With DFT-PBEsol, we obtain for Mg2FeO4 (Cmmm) (spins up-up-down) a net magnetic moment μ of 0.09 μB per atom.
Calculations on Mn3Sn2 (Pnma) (shear strain of +5.4% between the [100] and [010] directions) with BLYP yield a net magnetic moment μ of 1.32 μB per atom.